{"compound": "ZrN", "space_group": "No. 225", "system": "W dissolved, Δμi ≤ 0 and vacancy E_f ≥ 0 as the only bounds on the rich limits, no limits from other compounds", "method": "r2SCAN meta-GGA", "remark": "this method missed its lab check", "activation energy for Zr-vacancy-mediated diffusion at equilibrium under Zr-rich conditions, referenced to the most stable site [eV]": 5.87, "equilibrium activation energy Q for diffusion via Zr vacancies in the N-rich limit, measured from its lowest-energy site [eV]": 3.65}